Calculated properties

Sr₅Bi₂O₂ in P4/mmm, No. 123 (evaluated at temperature T = 300 K) was studied in r²SCAN+rVV10, where its κL along a equals 2.6 W/m-K, its phonon thermal conductivity along b equals 2.6 W/m-K and its lattice thermal conductivity along the c axis equals 2.2 W/m-K.

BaMg2V2O8 in R-3 was studied in r2SCAN, where its root-mean-square displacement of Ba along one axis at 0 K equals 0.041 Å, its root-mean-square displacement of Mg along one axis at 0 K equals 0.051 Å, its root-mean-square displacement of V along one axis at 0 K equals 0.037 Å and its root-mean-square displacement of O along one axis at 0 K equals 0.059 Å.

Ti(AsO₄)F in C2/c, No. 15 (evaluated at temperature T = 300 K) was studied in r2SCAN, where its phonon thermal conductivity (κph) equals 5.7 W/m-K, its lattice thermal conductivity κ_pure of isotopically pure material equals 5.7 W/m-K, its κph with boundary scattering for 100 nm grains equals 4.4 W/m-K, its thermal diffusivity due to phonons equals 2.4 mm²/s, its heat capacity at constant volume (Cv) equals 2.36 MJ/(m³ K) and its anharmonic linewidth/frequency (heat-capacity-weighted, %) equals 2.4.

Within r²SCAN+SOC, free carriers (electrons) in KNaTiO₃ in C2/c, No. 15 (remark: The electrons are so heavy that they may hop rather than move in bands, which the calculation assumes) is found to have a S (600 K, doping 1e+18 cm⁻³) of -786 μV K⁻¹, a S (600 K, doping 1e+19 cm⁻³) of -587 μV K⁻¹, a S (600 K, doping 1e+20 cm⁻³) of -389 μV K⁻¹ and a S (600 K, doping 1e+21 cm⁻³) of -194 μV K⁻¹.

SrPdSi in P2₁3, No. 198 was studied in r2SCAN, where its superconducting Tc for a Coulomb pseudopotential of 0.10 equals 0.00 K and its superconducting Tc for a Coulomb pseudopotential of 0.16 equals 0.00 K.

Within r2SCAN, Sc₆TaO₁₂ in R3̄, No. 148 is found to have a mean on-site interatomic force constant (IFC) for Sc of 177 N/m, a mean on-site interatomic force constant (IFC) for Ta of 220 N/m and a mean on-site interatomic force constant (IFC) for O of 183 N/m.

KPO₂NH in R3̄, No. 148 (evaluated at temperature T = 300 K) was studied in r2SCAN, where its phonon frequency below which 50% of the heat is carried for a grain size of 100 nm equals 51 cm-1 and its phonon frequency below which 90% of the heat is carried for a grain size of 100 nm equals 118 cm-1.

ScSnNbO₆ in P4₂nm, No. 102 was studied in r2SCAN, where its mean on-site interatomic force constant (IFC) for Sc equals 230 N/m, its mean on-site interatomic force constant (IFC) for Sn equals 400 N/m, its mean on-site interatomic force constant (IFC) for Nb equals 418 N/m and its mean on-site interatomic force constant (IFC) for O equals 212 N/m.